Computed values

At the PBEsol level, the (100) surface of HfVNiSi2 (I-4m2) (7.5 Å film) shows a mean NN distance of 2.409 Å, a separation of the film's two opposite outermost atomic planes of 5.932 Å and a minimum interatomic distance of 2.274 Å.